Calculated properties

PBEsol run on CoAg3Cu2 (C2/m), (100) surface, 4.1 Å film finished: calculated band gap Eg = 0.00 eV
PBEsol run on GaNi2V (I4/mmm, No. 139), (100) slab, 3.9 Å thick finished: specific surface energy = 2.04 J m-2
r2SCAN run on ordered In0.25Ga0.5Al0.25P (P-42m, No. 111), Hg_Ga center, substitution level 1/8 (remark: doubtful) finished: substitution energy = 2.08 eV
MACE-MPA-0 (machine-learned potential) run on Rh2FeTi3 (P4/mmm, No. 123) finished: ΔEf = -0.65 eV/atom